{"formula": "Pd₁₂Pt₅Au", "sg": "No. 12", "xc": "DFT-r2SCAN", "Pd–Pd nearest-neighbor distance [Å]": 2.73, "Pt–Pt nearest-neighbor distance [Å]": 2.75, "shortest Pd–Pt distance [Å]": 2.76, "shortest Pd–Au distance [Å]": 2.79}
{"formula": "YUS₄", "sg": "No. 12", "xc": "r²SCAN+rVV10", "shortest U–S distance [Å]": 2.58, "shortest Y–S distance [Å]": 2.74}
{"formula": "La2Rh7", "sg": "R-3m", "xc": "DFT-r2SCAN", "Rh–Rh nearest-neighbor distance [Å]": 2.62, "shortest La–Rh distance [Å]": 3.04}
{"formula": "BaRhSn3", "sg": "I4mm", "xc": "DFT-r2SCAN", "shortest Rh–Sn distance [Å]": 2.59, "shortest Ba–Sn distance [Å]": 3.56}
{"formula": "SrCa₂SbN", "sg": "No. 123", "xc": "DFT-r2SCAN", "shortest Ca–N distance [Å]": 2.44, "shortest Sr–N distance [Å]": 2.57, "shortest Sr–Sb distance [Å]": 3.45}
{"formula": "TcC₄H₆S₄", "sg": "No. 12", "xc": "r²SCAN+rVV10", "shortest C–H distance [Å]": 1.09, "shortest C–S distance [Å]": 1.71, "shortest Tc–S distance [Å]": 2.30}
{"formula": "SrFe₂Rh₃", "sg": "No. 191", "xc": "DFT-r2SCAN", "shortest Fe–Rh distance [Å]": 2.51, "shortest Sr–Fe distance [Å]": 3.21}
{"formula": "RaAsS3", "sg": "P21/c", "xc": "r²SCAN+rVV10", "shortest As–S distance [Å]": 2.15, "shortest Ra–S distance [Å]": 3.32}
{"formula": "Mn2Pd9Sn", "sg": "P4/mmm", "xc": "DFT-r2SCAN", "shortest Mn–Pd distance [Å]": 2.75, "Pd–Pd nearest-neighbor distance [Å]": 2.75, "shortest Pd–Sn distance [Å]": 2.80}
{"formula": "Cs₂UBr₄F₂", "sg": "No. 12", "xc": "r²SCAN+U", "shortest U–F distance [Å]": 2.08, "shortest U–Br distance [Å]": 2.85, "shortest Cs–F distance [Å]": 3.17}
{"formula": "Rb₂MnSiS₄", "sg": "No. 70", "xc": "r²SCAN+rVV10", "shortest Si–S distance [Å]": 2.14, "shortest Mn–S distance [Å]": 2.40, "shortest Rb–S distance [Å]": 3.38}
{"formula": "ZrBi", "sg": "Cmcm", "xc": "DFT-r2SCAN", "shortest Zr–Bi distance [Å]": 2.91}